Q: What does optB88-vdW//rev-vdW-DF2 give for the reaction CH3N* → CH2N* + H* on Si-terminated C49-TiSi2(021) (axes a < c < b) (remark: the same calculation in rev-vdW-DF2 missed its lab check)?
A: The activation barrier from the adsorbed reactant is 0.99 eV.